Calculated properties

## thermal ALD of Ni2Al3 on Al-terminated Ni2Al3(10-11) from Ni(Me-amd)2, then Al(CH3)3, then H2, doses: 10 Pa for 2 s then 100 Pa for 10 s then 100 Pa for 10 s, with 5 s purges, Me-amd: N,N'-dimethylacetamidinate
a mean-field microkinetic model on r2SCAN+rVV10//rev-vdW-DF2 (worse than guessing on published processes) results
remark: this model missed its lab check; growth from the precursor alone may be false; the precursor already loosens a ligand as it lands; the model has no sink for the precursor's carbon, so any that stays limits growth; saturation is unsure, as dense layers rebuild the surface; self-limited growth, with solid C favoured
net Al growth per cycle (300 °C): 6.1 atoms/nm²
net Ni growth per cycle (300 °C): 4.0 atoms/nm²

## P21/c monoclinic phase of Hf0.5Zr0.5O2 with Mg dopants on 6.25% of cation sites and W co-dopants on 6.25%, stress-free, one quasi-random Hf14Zr14Mg2W2O64 cell
HSE06 on r2SCAN+rVV10 geometries results
remark: not checked against measurements
calculated band gap (counting any defect levels): 3.86 eV

## C on O's site near the interface of amorphous Al2O3 on amorphous InGaZn4O7, 1.9 Å into the amorphous InGaZn4O7 from interface 1
TASK results
remark: one site in one model; a metastable level in HSE06; the glass itself may hold the carrier; includes a wider rearrangement of the stack; an unsure charge correction; the same calculation in HSE06 missed its lab check
transition level above valence band of amorphous InGaZn4O7 (+6/+4): 1.98 eV

## θ-aluminum oxide (No. 12), nearest-neighbor N_O–v_O pair, charge 0, spin 1/2, on the O site with 3 Al at a mean 1.83 Å and the O site with 4 Al at a mean 1.93 Å, about Cs symmetry, nucleus: O with 3 Al at 1.76 to 1.89 Å, 3.43 Å from the atom with the most spin, mean of 2 alike
DD-PBE0 on HSE06 geometries results
remark: this charge is never the stable one
isotropic ¹⁷O hyperfine coupling a: -11.0 MHz
axial ¹⁷O hyperfine coupling b (A∥ = a + 2b): -2.06 MHz
quadrupole coupling eQVzz/h of ¹⁷O: 3.57 MHz
net spin on the atom (in its Voronoi cell): 0.018 electrons

## indium zinc oxide (amorphous, 1 In per 5 Zn), 78 O atoms, defect-free, quenched sample 6
r2SCAN with semicore states results
remark: such values missed their lab check; a learned potential made the glass
mean size of the quadrupole coupling C_Q of ¹⁷O (over all): 2.54 MHz
mean size of the quadrupole coupling C_Q of ¹⁷O (over the 8 bonded to 3 metals): 3.51 MHz
mean size of the quadrupole coupling C_Q of ¹⁷O (over the 69 bonded to 4 metals): 2.44 MHz

## hydroxyl-covered monoclinic ZrO2(-111) with a bridging OH density of 4.5 × 10¹⁴ cm⁻², Cl atom (bonded to Si) of intact adsorbed SiH2Cl2, coverage 0.75 per nm²
HSE06 ΔSCF on r2SCAN+rVV10 geometries results
remark: its lab check passed, but had no case like this; at best metastable, as a reacted form is lower; a bond of the surface opens
core-level Cl 2p3/2 binding energy (from the vacuum level of the adsorbate-free surface, calibrated to one measured line): 202.91 eV

## OH/H2O-terminated AlN(0001) (3:1 ratio, all topmost Al sites occupied), etch step *Al + *OH + HCl(g) → *Al-Cl + H2O(g) (HCl turning OH into H2O), 1.00 nm² cell
r2SCAN+rVV10 results
remark: other bonds change too; the polar slab has an unscreened field; the saddle covers only a later part of the step; the saddle may be that of another motion; the surface is metastable, as it has a lower form; charges from the smooth valence density
Bader charge of the reacting O atom at the transition state: -1.46 e
Bader charge of the reacting Cl atom at the transition state: -0.74 e
Bader charge of the reacting H atom at the transition state: 0.64 e

## a shorted capacitor of polar (Pca21) Hf0.5Zr0.5O2 (001) between Mo(110) electrodes, 8 cation planes thick, ordered alloy, bcc Mo strained to fit the film, abrupt single-domain model, polarization counted from cubic fluorite, with Ru in place of the metal of the electrode's first plane at its top interface, polarized toward the top interface
PBEsol on r2SCAN+rVV10 geometries results
remark: not checked against measurements; an electrode reconstructed
shift of the top interface's electron barrier from the unmodified interface's: 1.03 eV

## Ti5Si3 (P63/mcm), added In atom, having taken the site of one Si, which it pushed off
DFT-r2SCAN results
magnetic moment of In: 0 μB
relaxation volume: 22.3 Å³
shortest In-Ti distance: 2.70 Å
shortest In-Si distance: 2.99 Å

## HfO2/Si(001) interface, Si dangling bond (backed by two Si and one O) with Sb in place of the Si (charge 0; 0.1 Å into the Si from the interface; nearest its centre are Sb at 0.0 Å, O at 2.0 Å and Si at 2.6 Å) in a stack
PBEsol on HSE06 geometries results
remark: atoms' shifts narrowly missed their lab check; one small model of the interface
initial-state O 1s binding-energy shift caused by the defect (mean over 2 atoms 3.8 Å from the defect's centre): 0.01 eV
initial-state Si 2p binding-energy shift caused by the defect (one atom 3.8 Å from the defect's centre): -0.01 eV
initial-state Si 2p binding-energy shift caused by the defect (one atom 3.9 Å from the defect's centre): -0.04 eV
initial-state Si 2p binding-energy shift caused by the defect (one atom 4.0 Å from the defect's centre): 0.01 eV
initial-state Hf 4f binding-energy shift caused by the defect (one atom 4.1 Å from the defect's centre): 0.01 eV
initial-state O 1s binding-energy shift caused by the defect (mean over 2 atoms 4.1 Å from the defect's centre): 0.00 eV

## surface reaction Ru(CH2CHCH2)2_ads → Ru(CH2CHCH2)(CH2CCH2)_ads + H_ads on single-crystal Ru(0001)
optB88-vdW//rev-vdW-DF2 results
remark: the same calculation in rev-vdW-DF2 missed its lab check
activation barrier from the adsorbed reactant: 0.48 eV

## GaP (110) surface, no adsorbates, etch step CCl4(g) → CCl3 (near the surface, with no covalent bond to it) + Cl (on 1 Ga) (CCl4 breaking its C-Cl bond), 1.25 nm² cell
transition-state theory on HSE06-D3(BJ)//r2SCAN+rVV10 results
remark: not checked against measurements
log10 of the rate of crossing the barrier in s⁻¹ (from the gas at 1 Torr, per free site, 25 °C): -1.7
log10 of the rate of crossing the barrier in s⁻¹ (from the gas at 1 Torr, per free site, 250 °C): 0.1
log10 of the rate of crossing the barrier in s⁻¹ (from the gas at 1 Torr, per free site, 600 °C): 1.2
log10 of the rate constant of crossing the barrier in s⁻¹ (from the adsorbed state, 25 °C): 0.4
log10 of the rate constant of crossing the barrier in s⁻¹ (from the adsorbed state, 250 °C): 5.8
log10 of the rate constant of crossing the barrier in s⁻¹ (from the adsorbed state, 600 °C): 8.6

## bare MgO(100), ligand transfer O* + Htfac → O-H* + tfac* (tfac = trifluoroacetylacetonate), which hands tfac to a top Mg atom (originally bonded to 5 O), 1.41 nm² cell
HSE06-D3(BJ)//r2SCAN+rVV10 results
remark: not checked against measurements
adsorption energy before reaction (negative if bound): -1.00 eV
reaction energy (from the separated reactants to the product): -1.82 eV

## RuAl (CsCl-type) Σ9[1-10](221) STGB with Ti on Ru sites, 1.25 solute atoms per nm²
DFT-PBEsol results
remark: not checked against measurements
segregation energy from the same sort of site in bulk RuAl (negative if bound) (most stable site): -0.96 eV

## monoclinic HfO2 (P21/c), Sr on Hf's site next to W on Hf's site, charge -1, spin 1/2, about C1 symmetry, nucleus: O with 1 W at 1.91 Å, 1 Hf at 2.07 Å and 1 Sr at 2.46 Å, 1.91 Å from the atom with the most spin
r2SCAN on HSE06 geometries results
net spin on the atom (in its Voronoi cell): 0.068 electrons

## reaction RhCl(CO)2* + H* → Rh(CO)2* + HCl* on Si-terminated MnP-type RhSi(011) (axes b < a < c) precovered with 12.6 H per nm², 1.58 nm² cell
rev-vdW-DF2 results
remark: this method missed its lab check on clean surfaces' barriers
energy of the transition state less that on the clean surface, both relative to the gas: 1.39 eV

## Al1 Au1 (No. 11), N at a vacancy of Au near Au on Al's site, replacing one 2e Al atom whose nearest neighbor is Au at 2.61 Å, cell with β = 92°
RPBE results
remark: not checked against measurements; may depend on the cell's size
formation energy relative to that of interstitial N next to a vacancy of Al, vacancy on the 2e Al site whose nearest neighbor is Au at 2.61 Å: -0.98 eV

## gaseous ZrCl4(py), name: tetrachloro(pyridine)zirconium
G0W0@ωB97X-D3(BJ)//ωB97X-D3(BJ) results
remark: not checked against measurements
binding energy of occupied level 19 (counted from the highest, with levels of like energy grouped): 21.6 eV
binding energy of occupied level 20 (counted from the highest, with levels of like energy grouped): 23.8 eV
binding energy of occupied level 21 (counted from the highest, with levels of like energy grouped): 24.0 eV
binding energy of occupied level 22 (counted from the highest, with levels of like energy grouped): 24.3 eV
binding energy of occupied level 23 (counted from the highest, with levels of like energy grouped): 25.3 eV
binding energy of occupied level 24 (counted from the highest, with levels of like energy grouped): 26.3 eV

## amorphous In-Ga oxide (In:Ga = 1:2), O atom (bonded to 3 In and 1 Ga; 2.60 Å from the defect) at an O vacancy holding one H (charge -1; as H on metal; the missing O was bonded to 1 In and 2 Ga; nearest metals Ga at 1.8 Å, In at 2.1 Å, Ga at 2.4 Å, In at 3.0 Å and Ga at 3.6 Å)
DFT-r2SCAN results
remark: not checked against measurements; a learned potential made the glass; it may ionize in a larger cell; metals trap two of the electrons, and in HSE06 such forms are almost never as stable as charge +1; without the cell's charged background, about 0.2 eV higher per unit of positive charge; with the core hole its sign may differ
initial-state O 1s binding-energy shift (relative to its element's mean in the defect-free film): -0.07 eV
initial-state O 1s binding-energy shift (relative to the same atom without the defect): -0.10 eV

## reaction Ni(cyclo[CCHCHCHCH])(CH2CHCH2)* → Ni(CH2CHCH2)* + cyclo[CCHCHCHCH]* on NiAl(100)
non-spin-polarized r2SCAN+rVV10//rev-vdW-DF2 in VASP results
remark: the same calculation in rev-vdW-DF2 missed its lab check; these minima needn't be the lowest
forward barrier from the local minimum just before the transition state: 0.238 eV
reverse barrier from the local minimum just after the transition state: 0.266 eV

## ordered Ga0.875Al0.125As (No. 216), Cr_Ga defect, an ordered alloy, on the 4a site with 4 As neighbours at a mean 2.46 Å
DD-RSH-CAM results
remark: may be too deep; this method missed its lab check on levels
emission width at 300 K (electron capture at charge 0): 0.20 eV

## titanium disilicide (TiSi2) (No. 70), randomly distributed substitutional Cr on Ti sites, 11.9 per 100 lattice sites, or 36% of the Ti sites, begun with parallel moments
r2SCAN on PBEsol geometries results
remark: this functional tends to overestimate metals' moments
density of states at the Fermi level: 0.34 states/(eV atom)

## indium zinc oxide (amorphous, 1 In per 2 Zn), O atom (bonded to 1 In and 3 Zn; 3.86 Å from the defect) at interstitial H (charge -1; as a hydroxyl; nearest metals Zn at 2.2 Å, Zn at 2.2 Å, Zn at 2.6 Å, In at 2.7 Å and In at 2.9 Å)
DFT-r2SCAN results
remark: not checked against measurements; a learned potential made the glass; it may ionize in a larger cell; metals trap two of the electrons, and in HSE06 such forms are almost never as stable as charge +1; without the cell's charged background, about 0.2 eV higher per unit of positive charge; with the core hole its sign may differ
initial-state O 1s binding-energy shift (relative to its element's mean in the defect-free film): 0.29 eV
initial-state O 1s binding-energy shift (relative to the same atom without the defect): 0.41 eV

## wurtzite ZnO with In on 8.33% of the cation sites and compensating vacancies on 4.17% of the cation sites, stress-free, one quasi-random Zn42In4O48 cell, lowest unconstrained path found for polarization reversal in 48 formula units
HSE06 on r2SCAN+rVV10 geometries results
remark: not checked against measurements
switching barrier: 36.1 meV per formula unit